Simulation summary

crystal, symmetry, functional, result
tetragonal intermetallic La₂NiAg, "P4/mmm, no. 123", SevenNet-0 (machine-learned potential), C11 71.56 GPa; C12 42.93 GPa; C13 43.59 GPa; C33 75.50 GPa; C44 -105.6 GPa
tetragonal Li₂ClBr, "P4̄m2, no. 115", SevenNet-0 (machine-learned potential), average volume per atom 23.5 Å³ per atom